Simulation summary

Task: estimate the DFT (PBEsol) result for the nickel vanadium germanide NiV2Ge2 (#12).
Answer: cell volume per atom 13.5 Å^3/atom

Task: estimate the DFT (PBEsol) result for Pb2Cs2STe2 (#12).
Answer: cell volume per atom 42.6 Å^3/atom